First-principles data

With PET-MAD-S 1.6 (machine-learned potential), we obtain for Cu2CdSiS3Te (space group Cm) a bulk modulus of 68 GPa. Calculations on copper(I) telluride (space group Cmcm) with rVV10 yield a density of states within about 0.2 eV of the Fermi level of 0.460 states/eV per atom. Calculations on MgIrLi2 (space group I4/mmm) with GGA-PBEsol yield a lattice constant a of 3.825 Å, a density of 6.588 g/cm³, a mean distance to the nearest neighbour of 2.705 Å and a shortest distance from Ir to another atom of 2.705 Å. Calculations on Al3 C1 Nb5 (space group P63/mcm) with SevenNet-0 (machine-learned potential) yield a volume of 16.0 Å³ per atom. Calculations on Pb7 S3 Se1 Te3 (space group R3m) (under biaxial strain of -3% in the (10-10) plane) with r2SCAN meta-GGA yield a lattice constant c of 73.31 Å, a density of 8.104 g/cm³, a mean distance to the nearest neighbour of 3.042 Å, a shortest distance from S to its first shell of neighbours of 2.937 Å, a longest distance from S to its first shell of neighbours of 3.082 Å and a strain normal to the (10-10) plane of 2.847 %. Calculations on Ge1 Mg6 O8 (space group Fm-3m) (under biaxial strain of -0.8% in the (001) plane) with HSE06 hybrid DFT yield a density of 3.953 g/cm³, a mean distance to the nearest neighbour of 1.995 Å, a shortest distance from Mg to its first shell of neighbours of 2.078 Å, a longest distance from Mg to its first shell of neighbours of 2.114 Å and a strain normal to the (001) plane of 0.555 %. Calculations on lithium hexafluorohafnate (space group P-31m) (6 GPa) with rev-vdW-DF2 yield a computed band gap of 7.84 eV. Calculations on Au5 Cu5 Sn2 (space group P2) (5 GPa) with HSE06 hybrid DFT yield a volume of 15.5 Å³ per atom. With HSE06 hybrid DFT, we obtain for NbMoCr3C2 (space group Cm) (+1% uniaxial strain along [001]) (remark: doubtful: the average over energy may be far from the value at the Fermi level itself, and can even change the other way) a density of states within about 0.2 eV of the Fermi level of 0.400 states/eV per atom. Calculations on Co1 Lu1 (space group R-3m) with SCAN (remark: doubtful: it includes the strain energy of another functional's geometry) yield an energy relative to the Cmcm structure of 390.4 meV/atom. With GGA-PBEsol, we obtain for Sn1 U1 (space group P4/mmm) a net magnetic moment of 1.09 μB per atom. Calculations on Ca1 Fe2 Si2 (space group I4/mmm) (2 GPa) with GGA-PBEsol yield a volume of 14.7 Å³ per atom. With GGA-PBEsol, we obtain for Mn1 Ni4 Pt2 (space group C2/m) a formation energy of -0.06 eV per atom. Calculations on aluminum antimonide (space group Cmcm) with WC yield a density of states within about 0.2 eV of the Fermi level of 0.339 states/eV per atom and a mean Fermi velocity of 8.278 10⁵ m/s. With GGA-PBEsol, we obtain for F9 Mn1 Ti2 (space group P-3m1) a volume of 15.2 Å³ per atom. Calculations on Al5 Cu4 Ir1 (space group P4/mmm) with r2SCAN meta-GGA yield a computed band gap of 0.00 eV.